{"compound": "HfTa2Te6", "space_group": "C2/m", "method": "optPBE-vdW", "mean density of states in a window of roughly ±0.2 eV centred on EF [states/eV per atom]": 0.603}
{"compound": "HfTi2N", "space_group": "Cmmm", "system": "(100) surface, 11.4 Å film", "method": "HSE06", "mean density of states in a window of roughly ±0.2 eV centred on EF [states/eV per atom]": 0.378}
{"compound": "(10-10) Y3Ag2Al surface", "space_group": "P-3m1", "system": "8.7 Å film", "method": "HSE06", "mean density of states in a window of roughly ±0.2 eV centred on EF [states/eV per atom]": 0.582}
{"compound": "EuNiGe3", "space_group": "I4mm", "method": "HSE06", "mean density of states in a window of roughly ±0.2 eV centred on EF [states/eV per atom]": 0.264, "spin polarization ratio near the Fermi energy [%]": 3.58, "largest local magnetic moment (spin contribution) [μ_B]": 6.912}
{"compound": "CV2", "system": "slab cut parallel to the (110) plane, about 7 Å thick, with Mo for the outermost V", "method": "TASK", "mean density of states in a window of roughly ±0.2 eV centred on EF [states/eV per atom]": 0.850}
{"compound": "UMoC2", "space_group": "Pnma", "system": "(010) surface, 7.9 Å film", "method": "HSE06", "mean density of states in a window of roughly ±0.2 eV centred on EF [states/eV per atom]": 0.560}
{"compound": "(110) EuIn4 surface", "space_group": "C2/m", "system": "8.8 Å film", "method": "r2SCAN", "mean density of states in a window of roughly ±0.2 eV centred on EF [states/eV per atom]": 0.515, "spin polarization ratio near the Fermi energy [%]": 48.72, "largest local magnetic moment (spin contribution) [μ_B]": 7.015}
{"compound": "PdAu2Sn2Sb2", "space_group": "C2/m", "method": "r2SCAN+SOC", "mean density of states in a window of roughly ±0.2 eV centred on EF [states/eV per atom]": 0.413}
{"compound": "Sc4Au2AgGa", "space_group": "R-3m", "method": "PBEsol", "mean density of states in a window of roughly ±0.2 eV centred on EF [states/eV per atom]": 0.798, "Hill-averaged shear modulus GH [GPa]": 37.43, "E_VRH [GPa]": 100.2, "elastic constant C11 [GPa]": 167.2, "elastic constant C12 [GPa]": 77.43, "elastic constant C13 [GPa]": 65.54}
{"compound": "(11-20) SrNiSi2 surface", "space_group": "R3m", "system": "9.7 Å film", "method": "HSE06", "remark": "doubtful", "mean density of states in a window of roughly ±0.2 eV centred on EF [states/eV per atom]": 0.333}
{"compound": "(100) MoP2 surface", "space_group": "Cmc2_1", "system": "6.2 Å film", "method": "HSE06", "mean density of states in a window of roughly ±0.2 eV centred on EF [states/eV per atom]": 0.441}
{"compound": "(111) Ni6In2N surface", "space_group": "Fm-3m", "system": "13.0 Å film", "method": "LDA", "mean density of states in a window of roughly ±0.2 eV centred on EF [states/eV per atom]": 0.781}
{"compound": "Ti2Nb2In", "system": "slab cut parallel to the (010) plane, about 11 Å thick (on the ordered crystal's own axes)", "method": "HISS", "mean density of states in a window of roughly ±0.2 eV centred on EF [states/eV per atom]": 0.826}
{"compound": "(001) Co4Ni surface", "space_group": "Immm", "system": "18.3 Å film", "method": "HSE06", "mean density of states in a window of roughly ±0.2 eV centred on EF [states/eV per atom]": 0.316, "spin polarization ratio near the Fermi energy [%]": -33.04, "largest local magnetic moment (spin contribution) [μ_B]": 2.125}
{"compound": "Ni6SnTeSe", "space_group": "I4mm", "method": "r2SCAN", "mean density of states in a window of roughly ±0.2 eV centred on EF [states/eV per atom]": 0.638}
{"compound": "(101) CaV2Ga4 surface", "space_group": "I4/mmm", "system": "12.1 Å film", "method": "r2SCAN+SOC", "mean density of states in a window of roughly ±0.2 eV centred on EF [states/eV per atom]": 0.611}
{"compound": "(010) Pd3Ag4 surface", "space_group": "Immm", "system": "9.9 Å film", "method": "HSE06", "mean density of states in a window of roughly ±0.2 eV centred on EF [states/eV per atom]": 0.250}
{"compound": "SrCa3Zn", "space_group": "Cm", "method": "HSE06", "mean density of states in a window of roughly ±0.2 eV centred on EF [states/eV per atom]": 0.927}
{"compound": "YSc2N", "space_group": "R-3m", "system": "(11-20) surface, 9.7 Å film", "method": "HSE06", "mean density of states in a window of roughly ±0.2 eV centred on EF [states/eV per atom]": 0.650}
{"compound": "Mg3Y3Pd2Au", "space_group": "P-62m", "method": "r2SCAN+SOC", "mean density of states in a window of roughly ±0.2 eV centred on EF [states/eV per atom]": 0.779}
{"compound": "PdAuSb2", "system": "slab cut parallel to the (10-10) plane, about 15 Å thick, with Sn for the outermost Sb", "method": "TASK", "mean density of states in a window of roughly ±0.2 eV centred on EF [states/eV per atom]": 0.365}
{"compound": "(010) ordered ScSe0.8S0.2 surface", "space_group": "Immm", "system": "10.7 Å film", "method": "HSE06", "mean density of states in a window of roughly ±0.2 eV centred on EF [states/eV per atom]": 0.515}
{"compound": "BaPd2Al5", "space_group": "Immm", "system": "(010) surface, 14.6 Å film", "method": "r2SCAN", "mean density of states in a window of roughly ±0.2 eV centred on EF [states/eV per atom]": 0.357}
{"compound": "(110) CaCuO2 surface", "space_group": "Cmmm", "system": "13.5 Å film", "method": "PBEsol", "mean density of states in a window of roughly ±0.2 eV centred on EF [states/eV per atom]": 0.659}
{"compound": "YPt4Ge", "system": "slab cut parallel to the (001) plane, about 14 Å thick (on the ordered crystal's own axes)", "method": "MVS", "mean density of states in a window of roughly ±0.2 eV centred on EF [states/eV per atom]": 0.367}
{"compound": "Zr3Ta2C5", "space_group": "C2/m", "method": "AM05", "mean density of states in a window of roughly ±0.2 eV centred on EF [states/eV per atom]": 0.247}
{"compound": "La2YRhPd2Sn3", "space_group": "Amm2", "method": "optB86b-vdW", "mean density of states in a window of roughly ±0.2 eV centred on EF [states/eV per atom]": 0.486}
{"compound": "Hf2TiSe4Te2", "space_group": "Cm", "system": "sheet, 1 layer", "method": "optB88-vdW", "mean density of states in a window of roughly ±0.2 eV centred on EF [states/eV per atom]": 0.268}
{"compound": "(100) YRh2Zn2 surface", "space_group": "P4/mbm", "system": "14.4 Å film", "method": "PBEsol", "mean density of states in a window of roughly ±0.2 eV centred on EF [states/eV per atom]": 0.415}
{"compound": "LaCoO3", "space_group": "Pnma", "system": "(001) surface, 10.8 Å film", "method": "BEEF-vdW", "mean density of states in a window of roughly ±0.2 eV centred on EF [states/eV per atom]": 0.799, "spin polarization ratio near the Fermi energy [%]": -62.18, "largest local magnetic moment (spin contribution) [μ_B]": 1.760}
{"compound": "TiAu2Al", "system": "slab cut parallel to the (110) plane, about 9 Å thick, with In for the outermost Al", "method": "PBEsol", "mean density of states in a window of roughly ±0.2 eV centred on EF [states/eV per atom]": 0.764, "spin polarization ratio near the Fermi energy [%]": 1.76, "largest local magnetic moment (spin contribution) [μ_B]": 0.457}
{"compound": "(100) CoPtPdNi surface", "space_group": "I-4m2", "system": "7.5 Å film", "method": "vdW-DF-cx", "mean density of states in a window of roughly ±0.2 eV centred on EF [states/eV per atom]": 1.512, "spin polarization ratio near the Fermi energy [%]": -67.93, "largest local magnetic moment (spin contribution) [μ_B]": 2.020}